Computed values

We ran HSE06 on r2SCAN+rVV10 geometries on a freestanding (011)-oriented Hf₀.₅Zr₀.₅O₂ thin film 8 cation layers thick, cut from the ferroelectric orthorhombic Pca2_1 phase (polar axis c, Hf and Zr in alternate planes, with 1 × (O²⁻ added on the positive face and O²⁻ taken off on the negative face) per 37 Å² cell) (remark: this method missed its lab check; it may have no barrier to the lower form; only metastable; the k-mesh can miss a band edge) and found that its ionization energy (IE) from the bulk VBM at the face with positive polarization charge is 7.95 eV and its ionization energy from the bulk VBM at the negative polar surface is 6.35 eV.
We ran r2SCAN+rVV10 on the band of the rock of CH3 bonded to N (the 2nd highest in wavenumber of 3 such; 3 modes per cell) at the reacting site after the step Ge-H* + Hf(NMe2)4 → Ge-Hf(NMe2)3* + HNMe2 on H-terminated Ge(100)-(2×1) (one H per dimer atom) (1.3 nm² cell) (remark: the product may have lower forms) and found that its harmonic vibrational frequency (intensity-weighted average) is 1148 cm⁻¹ and its ω_harm (D in place of H) is 923 cm⁻¹.
When a copper interstitial in monoclinic hafnium oxide (net spin 0 μB at charge +3 and 1 μB at charge +2) is calculated with HISS, the configuration-coordinate difference ΔQ between the q = +3 and q = +2 equilibrium geometries is 1.97 amu^½ Å and the maximum atomic displacement between charge states +3 and +2 is 0.11 Å.
When wurtzite Al0.75Sc0.25N with Mg on 4.17% of the cation sites and Hf on 4.17% of the cation sites (stress-free, one quasi-random Al32Sc12Hf2Mg2N48 cell) is calculated with DFT (r2SCAN) (remark: the same calculation in r2SCAN+rVV10 missed its lab check), the piezoelectric coupling coefficient k_t^2 is 17.2 %.